Computed values

Formula, Symmetry, System, Method, Remark, Result
W(110)/a-SiO₂/W(110) MIM structure with 1.8 added oxygen atoms per nm², -, O atom (bonded to 2 Si at 1.61 to 1.67 Å with an angle of 126°; 2.4 Å from the defect's centre; 3.4 Å into the amorphous SiO2 from the electrode's outer plane) at an O vacancy (1.7 Å into the amorphous SiO2 from the electrode's outer plane) in a stack, LAK ΔSCF on r2SCAN geometries, "atoms' shifts narrowly missed their lab check; one small model of the interface; the stack has a lower, rebuilt form; the shift's zero is unsure by a few tenths of an eV", O 1s binding energy minus its average over sites 3 to 5.5 Å from the metal in amorphous SiO₂ without the defect -0.72 eV
ZrSiO4, I41/amd, "F on O's site next to a vacancy of Si, charge -3, atom: O with 2 Zr at 1.93 to 1.99 Å, 1.8 Å from the defect", r2SCAN ΔSCF, such values missed their lab check, ΔBE(O 1s) vs. defect-free bulk -2.83 eV; initial-state O 1s binding-energy shift with respect to the pristine crystal -2.18 eV; final-state relaxation contribution to the O 1s BE shift from the perfect-lattice value -0.65 eV
In-Zn-O in the amorphous phase (In:Zn at. ratio 5:1), -, "O atom (of a hydroxyl; neighbours Zn at 2.04 Å (which has 5 O), In at 2.23 Å (5 O), In at 2.36 Å (6 O); H at 0.992 Å; 0.99 Å from the defect) at interstitial H (charge +1; as a hydroxyl; nearest metals Zn at 2.4 Å, In at 2.6 Å, Zn at 2.7 Å, In at 2.7 Å and In at 2.8 Å)", LAK ΔSCF on r2SCAN geometries, "a learned potential made the glass; without the cell's charged background, about 0.2 eV higher per unit of positive charge", O 1s core-level binding energy shift relative to the O average in the defect-free film 1.71 eV
glassy In₂O₃, -, "O atom (of a hydroxyl; neighbours In at 2.08 Å (which has 4 O), In at 2.31 Å (5 O); H at 0.968 Å; 0.97 Å from the defect) at interstitial H (charge -1; as a hydroxyl; nearest metals In at 2.7 Å, In at 2.8 Å, In at 2.9 Å, In at 3.2 Å and In at 3.7 Å)", HSE06 ΔSCF on r2SCAN geometries, "a learned potential made the glass; metals trap two of the electrons, and in HSE06 such forms are almost never as stable as charge +1; without the cell's charged background, about 0.2 eV higher per unit of positive charge", O 1s core-level binding energy shift relative to the O average in the defect-free film 0.90 eV
"amorphous Si2N2O with 1.7 NH2, 3.4 OH and 3.4 NH per nm²", -, "O atom (in O2; bonded to O, and to Si of the surface) of reacted O3 (split into O2 (on Si) and H2NO (with NH2 from the slab, with no bond to the surface)), coverage 0.85 per nm²", PBEsol ΔSCF on r2SCAN+rVV10 geometries, "not checked against measurements; one small patch, and a learned potential made the glass; the surface is metastable, as it has a lower form; other products may be lower", O 1s BE shift (reference: O attached to O in O₃ vapor) -3.60 eV
argutite (GeO₂), -, "Pd_{Ge}, charge 0, atom: O with 2 Ge at 1.86 to 1.89 Å and 1 Pd at 1.96 Å, 2.0 Å from the defect", r2SCAN ΔSCF, such values missed their lab check, ΔBE(O 1s) vs. defect-free bulk -0.20 eV; initial-state O 1s binding-energy shift with respect to the pristine crystal 0.19 eV; final-state relaxation contribution to the O 1s BE shift from the perfect-lattice value -0.39 eV
amorphous In-Ga-Zn-O (In:Ga:Zn = 1:1:2), -, "O atom (of a hydroxyl; neighbours Ga at 1.87 Å (which has 4 O), Zn at 1.94 Å (4 O); H at 1.002 Å; 1.0 Å from the defect) at interstitial H (charge -1; as a hydroxyl; nearest metals Ga at 2.3 Å, Zn at 2.4 Å, In at 3.0 Å, Ga at 3.1 Å and In at 3.1 Å)", HSE06 ΔSCF on r2SCAN geometries, "a learned potential made the glass; it may ionize in a larger cell; metals trap two of the electrons, and in HSE06 such forms are almost never as stable as charge +1; without the cell's charged background, about 0.2 eV higher per unit of positive charge", O 1s core-level binding energy shift relative to the O average in the defect-free film 1.12 eV
amorphous In-Ga-Zn oxide (In:Ga:Zn = 3:1:1), -, "O atom (of a hydroxyl; neighbours In at 2.12 Å (which has 6 O), In at 2.28 Å (5 O); H at 0.984 Å; 0.98 Å from the defect) at interstitial H (charge -1; as a hydroxyl; nearest metals Ga at 2.4 Å, In at 2.5 Å, In at 2.6 Å, Ga at 2.9 Å and In at 3.1 Å)", r2SCAN ΔSCF, "a learned potential made the glass; it may ionize in a larger cell; metals trap two of the electrons, and in HSE06 such forms are almost never as stable as charge +1; includes a lasting rearrangement of the glass; without the cell's charged background, about 0.2 eV higher per unit of positive charge", O 1s core-level binding energy shift relative to the O average in the defect-free film 0.21 eV
amorphous In-Ga-Zn oxide (In:Ga:Zn = 2:3:1), -, "O atom (neighbours Ga at 1.87 Å (which has 4 O), Ga at 1.87 Å (4 O), Ga at 1.92 Å (4 O)), defect-free, quenched sample 8", HSE06 ΔSCF on r2SCAN geometries, not checked against measurements; a learned potential made the glass, O 1s core-level binding energy shift relative to the O average in the defect-free film 0.68 eV
In-Ga-O in the amorphous phase (In:Ga at. ratio 3:1), -, "O atom (of a hydroxyl; neighbours In at 2.21 Å (which has 5 O), In at 2.22 Å (4 O); H at 0.987 Å; 0.99 Å from the defect) at interstitial H (charge -1; as a hydroxyl; nearest metals In at 2.5 Å, In at 2.6 Å, In at 2.8 Å, In at 3.0 Å and In at 3.3 Å)", LAK ΔSCF on r2SCAN geometries, "a learned potential made the glass; it may ionize in a larger cell; metals trap two of the electrons, and in HSE06 such forms are almost never as stable as charge +1; without the cell's charged background, about 0.2 eV higher per unit of positive charge", O 1s core-level binding energy shift relative to the O average in the defect-free film 1.41 eV
monoclinic HfO₂(001) sandwiched between TaN(001) electrodes, -, O atom (bonded to 2 Hf at 1.90 to 1.95 Å with an angle of 140°; 2.5 Å from the defect's centre; 2.7 Å into the monoclinic HfO2(001) from the electrode's outer plane) at an O vacancy (1.9 Å into the monoclinic HfO2(001) from the electrode's outer plane) in a stack, r2SCAN ΔSCF, "atoms' shifts narrowly missed their lab check; one small model of the interface; the stack has a lower, rebuilt form; atoms move off their sites; the shift's zero is unsure by a few tenths of an eV", ΔE_B(O 1s) with respect to the mean E_B 3 to 5.5 Å from the metal in monoclinic HfO₂(001) without the defect -1.10 eV
monoclinic HfO2, P21/c, "Zr on Hf's site next to interstitial N, charge +1, atom: O with 1 N at 1.46 Å, 2 Hf at 2.13 to 2.36 Å and 1 Zr at 2.23 Å, 1.5 Å from the defect", PBEsol ΔSCF on r2SCAN geometries, such values missed their lab check, O 1s binding energy shift with respect to the corresponding site in the pristine bulk 2.36 eV; O 1s core-level binding energy shift relative to the average over O sites in the perfect crystal 2.12 eV
Ga-Zn-O in the amorphous phase (Ga:Zn at. ratio 5:1), -, O atom (of those within 4 Å) whose 1s level changes most at an O vacancy (charge 0), HSE06 ΔSCF on r2SCAN geometries, not checked against measurements; a learned potential made the glass; some sites include a lasting rearrangement of the glass, "O 1s ⟨ΔE_b⟩ over 32 sites (zero at the mean O binding energy of the film without defects) -0.40 eV; O 1s binding energy minus its mean over O atoms in the defect-free film, lowest of 32 sites -1.43 eV; shift in O 1s core-electron binding energy (ΔCEBE) from the O average of the film without defects, maximum of 32 sites 0.47 eV; dispersion (1 s.d.) of oxygen 1s core-level shifts among 32 sites 0.55 eV; average O 1s chemical shift for oxygen bonded to 2 Ga (3 sites, relative to the mean oxygen binding energy in the defect-free film) -1.02 eV; average O 1s BE shift for the 14 sites with 2 Ga and 1 Zn nearest neighbors (vs. the O mean in the defect-free film) -0.30 eV"
Al₂O₃/GaN(0001) interface, -, O atom (bonded to 3 Al at 1.77 to 1.99 Å; 2.5 Å from the defect's centre; 4.2 Å into the amorphous Al2O3 from the interface at the N face (000-1) of GaN) at interstitial H (charge -1; 4.2 Å into the amorphous Al2O3 from the interface at the Ga face (0001) of GaN) in a stack, HSE06 ΔSCF, atoms' shifts narrowly missed their lab check; one small model of the interface; the glass has partly ordered, O 1s chemical shift from the average binding energy in the bulk-like region of the amorphous Al₂O₃ in the absence of the defect -1.07 eV
monoclinic ZrO2, P21/c, "Sc on Zr's site next to a vacancy of O, charge +1, on the O site with 3 Zr at 2.05 to 2.16 Å, atom: O with 2 Zr at 2.01 to 2.12 Å and 1 Sc at 2.14 Å, 2.1 Å from the defect", r2SCAN ΔSCF, such values missed their lab check, O 1s binding energy shift with respect to the corresponding site in the pristine bulk 0.20 eV; O 1s core-level binding energy shift relative to the average over O sites in the perfect crystal -0.02 eV; O 1s initial-state CLS vs. the equivalent site in defect-free bulk 0.24 eV; final-state contribution to the O 1s core-level shift relative to the same site in the perfect crystal -0.04 eV
a-SiO₂/a-InGaZnO₄ stack (model 2), -, "O atom (bonded to 1 H at 0.98 Å, 1 In at 2.06 Å and 1 Ga at 2.12 Å; bonded to the added H; 1.6 Å into the amorphous InGaZnO4 from the interface) at a Ga vacancy with added H (charge +2; spin moment 2 μB; 2.2 Å into the amorphous InGaZnO4 from the interface) in a stack", HSE06 ΔSCF, atoms' shifts narrowly missed their lab check; one small model of the interface; the mean of any spin-split line; includes a wider rearrangement of the stack; atoms move off their sites, O 1s chemical shift from the average binding energy in the bulk-like region of the amorphous InGaZnO₄ in the absence of the defect 2.27 eV